DFT results

Task: estimate the DFT (LDA) result for a bilayer of α-In2Se3-type In2Te3, top layer fourfold side down and bottom layer fourfold side up, sliding from AcBbA BcCaB to AcBbA CaAbC stacking (bottom-up stacking notation, uppercase anions) (remark: not checked against measurements).
Answer: 2D elastic constant C11 of one layer 58.1 N/m and 2D elastic constant C12 of one layer 25.3 N/m